With r2SCAN meta-GGA, we obtain for Cd3Zn3Se3Te2S (space group Cm) (remark: doubtful: it includes the strain energy of another functional's geometry) an enthalpy of mixing ΔH_mix from the R3m end members CdZnSeTe and CdZnSeS of -2.859 meV per atom.